When Co5Ni3Pt7 (001) in No. 107 is calculated with DFT (r2SCAN), the adsorption energy of intact H2O (r²SCAN) is -0.60 eV. When Mn8Ir9Au5Al4 (010) in No. 65 is calculated with DFT (r2SCAN), the adsorption energy of intact H2O (r²SCAN) is -0.22 eV.